Calculated properties

At the r2SCAN on HSE06 geometries level, Si on Al's site next to Si on Al's site in alpha-Al2O3 in R-3c (charge +1, spin 1/2, about C1 symmetry, nucleus: O with 1 Si at 1.70 Å and 2 Al at 1.85 to 1.96 Å, 2.45 Å from the atom with the most spin) (remark: this charge is never the stable one; in a test radical the isotropic part was over 25% off the all-electron value) shows a ¹⁷O isotropic hyperfine coupling constant of -119 MHz and a ¹⁷O anisotropic hfi parameter (A∥ − a)/2 of -9.87 MHz.
At the optB88-vdW//rev-vdW-DF2 level, CH3CH2OH* dissociation into CH2CH2OH* + H* on the Ru(0001) surface at an acac coverage of 2.5 nm⁻² (1.59 nm² cell, acac: acetylacetonate) (remark: the same calculation in rev-vdW-DF2 missed its lab check on clean surfaces' barriers; any barrier to entering the layer is left out) shows an apparent activation barrier, referenced to the gas-phase reactant of -0.21 eV.
According to hybrid DFT (HSE06), the H_i–Si_Hf pair in monoclinic HfO2 in P2_1/c, #14 (total magnetization (μB): 1 for q = 0, 0 for q = -1) (remark: one charge is never the lowest (negative U); one vibration describes it poorly; such barriers missed their lab check, and real ones can be far lower) has a classical barrier for electron capture at charge state 0 (configuration-coordinate diagram) of 0.18 eV and an E_b (Marcus), electron capture, q = 0 of 0.08 eV.
At the optB86b-vdW on r2SCAN geometries level, the point defect Zn_i in IrO2 in P4_2/mnm, #136 (remark: not checked against measurements) shows a dissolution energy of Zn, referenced to bulk Zn of 2.16 eV.
According to harmonic transition-state theory on RPBE//rev-vdW-DF2, the reaction Si3H8* → SiH3SiHSiH3* + H* on Si-terminated TaSi2(10-12) precovered with 7.9 CH3 per nm² (1.53 nm² cell) (remark: the surface itself rearranges; the layer rearranges into a lower form than its reference; an adsorbed state may be short-lived; it may split as it lands; the layer has a lower arrangement that the search missed; the saddle has no imaginary mode on a rigid slab; counts from the reactant's rearranged layer; the top may be too high, as its layer is in a higher form than the reactant's; the saddle is mainly another motion than the bond's breaking; further bonds break past the saddle; the reactant is unbound in this method, so this means little) has a lg(k_fwd/s⁻¹) at 200 °C of -22.5, a lg(k_fwd/s⁻¹) at 300 °C of -17.0 and a lg(k_fwd/s⁻¹) at 400 °C of -13.2.
According to r2SCAN ΔSCF on r2SCAN+rVV10 geometries, a surface O atom (bonded to Si; 4.1 Å below the adsorbate-free surface's top heavy atom) beside intact adsorbed OH on amorphous SiO2 with 4.1 Si-CH3 groups/nm² (adsorbate coverage of 0.69 per nm²) (remark: its lab check passed, but had no case like this; one small patch, and a learned potential made the glass; at best metastable, as a reacted form is lower; a bond of the surface opens; about the mean of a spin-split line) has an initial-state contribution to the O 1s core-level shift relative to the substrate peak of 0.84 eV.
At the DD-r2SCAN level, the Zn_i–N_O pair in zincite (ZnO) (minimum-energy configuration at every charge state) (remark: not checked against measurements) shows a lowest principal value of the elastic dipole tensor for q = +2, E_F = E_VBM (positive = expansive) of 13.3 eV, a P_2 (principal elastic dipole components ordered P_1 ≤ P_2 ≤ P_3, positive = expansive), q = +2, E_F = E_VBM of 16.8 eV and a most positive principal value of the elastic dipole tensor for charge state +2, Fermi level pinned at the VBM (positive for an expansive defect) of 18.5 eV.
According to DFT (r2SCAN), the point defect P_i in Ni3Si in Pm-3m, #221 (PH3/H2 atmosphere at 1 bar per gas, in the absence of compound formation) (remark: not checked against measurements; the small cell strains the interstitial, raising its energy) has a log10 of the phosphorus solubility (atoms per host atom) at 100 °C of -38.1, a log10 of the phosphorus solubility (atoms per host atom) at 400 °C of -20.6 and a log10 of the phosphorus solubility (atoms per host atom) at 800 °C of -12.3.
At the PBEsol on r2SCAN geometries level, the point defect Cr_Mo in Mo2N in I4_1/amd, #141 (remark: not checked against measurements; the host's order may not be its lowest; the perfect host can distort, which makes this less sure; may not be converged with the cell's size) shows a dissolution energy of Cr with elemental bulk Cr and Mo as reference states of 0.00 eV.
According to hybrid DFT (HSE06), an O vacancy holding one H in amorphous In-Ga-Zn oxide (In:Ga:Zn = 2:1:1) (mean over 3 sites with 1 In + 1 Ga + 1 Zn around the site) (remark: a learned potential made the glass; not checked against measurements) has a minimum barrier for a single hop converting M–H to hydroxyl, q = +1 of 1.35 eV.
At the PBEsol ΔSCF on r2SCAN geometries level, the point defect Ir_i in wurtzite GaN (charge -1, atom: Ga with 2 N at 1.86 to 1.90 Å and 1 Ir at 2.19 Å, 2.2 Å from the defect) (remark: such values missed their lab check, which had only other elements) shows a ΔBE(Ga 2p) vs. defect-free bulk of -0.40 eV.
At the LC-ωPBE-D3(BJ)/SMD//B3LYP-D4 with no outer waters level, the aqueous conversion of [Sc(H2PO4)2(H2O)4]⁺ (octahedral, singlet, ligand bound by 2 phosphoryl O, protonated at phosphoryl O ×4) to [Sc(H2PO4)2(H2O)4]⁺ (pentagonal bipyramidal, singlet, ligand bound by 3 phosphoryl O, protonated at phosphoryl O ×4) (ligand, in any protonation state: phosphate) (remark: not checked against measurements) shows a Gibbs energy change under standard-state conditions at 25 °C of 12.2 kJ mol⁻¹.
At the G0W0@ωB97X-D3(BJ)//ωB97X-D3(BJ) level, gaseous Zr(NEtMe) (name: (ethylmethylamido)zirconium) (remark: not checked against measurements; a ground state's spin is unsure) shows an E_B of occupied level 13 (numbered from the HOMO, degenerate levels grouped) of 19.4 eV, an E_B of occupied level 14 (numbered from the HOMO, degenerate levels grouped) of 21.9 eV, an E_B of occupied level 15 (numbered from the HOMO, degenerate levels grouped) of 24.1 eV, an E_B of occupied level 16 (numbered from the HOMO, degenerate levels grouped) of 27.4 eV, an E_B of occupied level 17 (numbered from the HOMO, degenerate levels grouped) of 36.2 eV and an E_B of occupied level 18 (numbered from the HOMO, degenerate levels grouped) of 37.2 eV.
According to binary-encounter-Bethe (BEB) theory on G0W0 levels//ωB97X-D3(BJ), gaseous FeF (name: iron monofluoride) (remark: not checked against measurements; a ground state's spin is unsure) has a k_iz (Maxwellian, T_e = 2 eV) of 2.7e-16 m³/s, a k_iz (Maxwellian, T_e = 3 eV) of 1.6e-15 m³/s, a k_iz (Maxwellian, T_e = 5 eV) of 8.2e-15 m³/s and a k_iz (Maxwellian, T_e = 10 eV) of 3.7e-14 m³/s.
At the PBEsol on HSE06 geometries level, the Ca_Al–B_Al pair in wurtzite AlN (charge +1, spin 1, about C1 symmetry, nucleus: B with 3 N at 1.45 to 1.54 Å, part of the defect, 2.82 Å from the atom with the most spin) shows an a_iso(¹¹B) of 0.85 MHz, a b(¹¹B) (A∥ = a + 2b) of 0.33 MHz, a ¹¹B quadrupolar coupling constant C_Q of 3.20 MHz and an integrated spin magnetization in the atom's Voronoi volume of 0.003 electrons.
At the DFT (r2SCAN) level, an extra H atom in amorphous Cu60Zr40 (mean over cells) (remark: this method missed its lab check on diffusion barriers; a learned potential made the glass) shows a ΔE_ZPE for the solution energy at the most stable site from H2(g) of 0.07 eV, a ΔE_ZPE for the activation energy of permeation from H2(g) of 0.02 eV and a ZPE correction to the diffusion activation energy of -0.05 eV.
At the rev-vdW-DF2 level, cyclo[CCH(O)CH2CH2CCHCHCH](ads) on Rh(100) (remark: this method missed its lab check) shows a ΔE_f (vs. H2O(g), CH4(g), H2(g)) of 6.66 eV.
At the DFT-PBEsol level, perovskite BaTiO3 with 2 Sr for Ba and 2 Hf for Ti in 8 formula units (one quasi-random cell, stress-free, space group Cm, pseudocubic axes a ≤ b ≤ c) (remark: not checked against measurements) shows a unit-cell dimension a of 3.997 Å, a lattice parameter b of 3.997 Å, a c of 4.074 Å, a V/f.u. of 65.07 Å³, a mean metal–anion–metal bridging angle between octahedra of 172.9 degrees and a maximum deviation of the cell angles from 90° of 0.2 degrees.
According to r2SCAN+rVV10, Ti substituting for Cu at the coincidence interface of Al-terminated θ-CuAl2(001) with two sheets of graphene (one solute atom per 1.08 nm², matched at 3:20 surface cells, rotated by 15°, graphene strained by 3.5% and -0.4%) (remark: the same calculation in r2SCAN missed its lab check; an idealized interface, with no sites tried inside the graphene; may depend strongly on the coverage) has a Rice-Wang embrittlement energy per solute atom, signed negative for embrittlers and positive for cohesion enhancers, solute ending up on the CuAl2 fracture surface of -0.13 eV and a ΔW_sep/A, solute on the CuAl2 fracture surface of -0.02 J/m^2.
At the DFT (r2SCAN) level, SrF2 in Fm-3m, #225 (CaF2-type, under uniaxial tensile stress along [100]) shows a true stress at 15% tensile strain of 15.1 GPa.
According to PBEsol on r2SCAN geometries, migration of the Au interstitial in NbSi2 in P6_222, #180 (remark: not checked against measurements) has a migration barrier in all three dimensions of 1.04 eV and a solution energy at the highest saddle point, relative to bulk Au of 5.11 eV.
At the DFT (r2SCAN) level, vacancy-mediated migration of Sn in VN in P-6m2, #187 (N-substitutional, in a pair with V_N, rich limits at Δμ_i = 0 or zero vacancy formation energy, whichever is reached first, without other compounds) (remark: this method missed its lab check; a structure wasn't relaxed in its final electronic state; an upper bound; diffusion in real samples may be far faster) shows a Q with thermal equilibrium vacancies (V-rich limit) of 4.10 eV and a Q with thermal equilibrium vacancies (N-rich limit) of 6.81 eV.
According to HSE06 on r2SCAN geometries, an O atom (bonded to 3 Ga; 3.08 Å from the defect) (the lower in coupling of 2 such) at interstitial H (charge -1; as a hydroxyl; nearest metals Ga at 2.4 Å, Ga at 2.6 Å, Ga at 2.6 Å, Ga at 2.7 Å and Ga at 2.8 Å) in glassy Ga2O3 (remark: such values missed their lab check; a learned potential made the glass; metals trap two of the electrons; includes a lasting rearrangement of the glass) has a ¹⁷O NMR quadrupolar coupling parameter C_Q of 4.25 MHz.
At the PBEsol ΔSCF on r2SCAN+rVV10 geometries level, an N atom (in C2H6N; bonded to 2 C, and to 2 Pt of the surface) of the adsorbed product of the step SiMe3* → SiMe2* + Me* (earlier: SiMe3(NMe2) dissociates at its bond to NMe2) on bare Pt(111) surface (adsorbate coverage of 0.94 per nm²) (remark: its lab check passed, but had no case like this; the program warned about the relaxation's electronic state; the product may have lower forms) shows a N 1s BE (vs. E_F, one-point calibration to experiment) of 398.76 eV.
At the hybrid DFT (HSE06) level, the point defect Si_O in rhombohedral perovskite LaAlO3 (remark: r2SCAN misplaces the host's 4f levels; the host's gap may be too narrow) shows an ε(4+/2+) − E_v of 3.40 eV, an E_c − ε(4+/2+) of 2.08 eV, an ε(2+/0) − E_v of 3.64 eV and an E_c − ε(2+/0) of 1.84 eV.
According to r2SCAN+rVV10, a dangling bond on an As atom back-bonded to one As, one Ga and one In, near the interface between Al2O3 and In0.5Ga0.5As(001) terminated by As (1.3 Å into the In0.5Ga0.5As from interface 1, the upper As-terminated (001) face of In0.5Ga0.5As against Al2O3, total charge 0, reaction: As• + NH3 → As-NH2 + H) (remark: one path at one site in one model; the released atom ends up bonded, not free; an end point may not be fully relaxed; may include a change elsewhere in the stack; more than one step, with one saddle converged; not checked against measurements) has a forward activation energy of 3.01 eV.
According to ωB97X-D3(BJ), the gas-phase ligand exchange NbH3Cp2 + SiH2Cl2 → NbH2Cp2Cl + SiH3Cl has a length of the new niobium–chlorine bond in the first reaction product of 2.50 Å, a Mayer bond order between the newly bonded Nb and Cl atoms in the first product of 0.84, a partial atomic charge (Hirshfeld) on Nb in product 1 of 0.50 e, a Si-H bond length in the second product (bond formed by the reaction) of 1.48 Å, a Si–H Mayer bond order in the second product (new bond) of 0.95 and a Hirshfeld partial charge q(Si) in the second product of 0.34 e.
At the HSE06 ΔSCF on r2SCAN geometries level, a Zn atom (neighbours O at 1.89, 1.89, 1.97 and 2.09 Å; nearest metal Zn at 2.74 Å) in amorphous 1:4:1 indium-gallium-zinc oxide (quenched sample no. 8, free of defects) (remark: not checked against measurements; a learned potential made the glass) shows a Zn 2p XPS binding energy shift vs. the mean over Zn atoms in the defect-free film of -0.25 eV.
At the DFT-PBEsol level, a single Mg adatom on Hf(0001) (remark: the same calculation in r2SCAN+rVV10 missed its lab check on metal adatoms) shows a ΔE_ads from the free atom (negative = exothermic) of -2.061 eV.
At the DFT (r2SCAN) level, an O atom (bonded to 1 In and 2 Zn; 3.88 Å from the defect) at an O vacancy holding two H (charge 0; as two H on metals; the missing O was bonded to 2 In and 1 Zn; nearest metals Zn at 2.0 Å, In at 2.1 Å, Zn at 2.9 Å, In at 3.1 Å and Zn at 3.4 Å) in amorphous In-Ga-Zn oxide (In:Ga:Zn = 2:1:2) (remark: not checked against measurements; a learned potential made the glass; includes a lasting rearrangement of the glass; with the core hole its sign may differ) shows an initial-state contribution to the O 1s binding energy shift from the average over O atoms in the defect-free film of -0.62 eV and an O 1s binding energy shift without final-state effects, relative to the same atom in the absence of the defect of -0.12 eV.
According to optB88-vdW//rev-vdW-DF2, RuF5 adsorbed on the Al-terminated RuAl(100) surface pre-covered by 22.3 Ru nm⁻² (periodic surface cell of 1.07 square nanometres) (remark: the same calculation in rev-vdW-DF2 missed its lab check on clean surfaces; the layer rearranges into a lower form than its reference; an adsorbed state may be short-lived; it may split as it lands; the layer has a lower arrangement that the search missed; the layer is metastable) has an adsorption energy E_ads (negative = bound) of -6.23 eV and a ΔE_ads relative to the clean surface (positive = weaker adsorption) of 2.97 eV.
According to DFT (r2SCAN), the recoil ejection of Br from the surface of germanium (100) (clean p(2×2) asymmetric-dimer starting surface, HBr uptake 0.8 nm⁻²) (1.28 nm² slab at 0 K, outermost Br launched along the outward normal, 1 bond to substrate Ge) (remark: this method missed its lab check on differences between elements' cohesive energies) has an energy to remove a neutral Br atom to infinity without relaxation of 3.32 eV.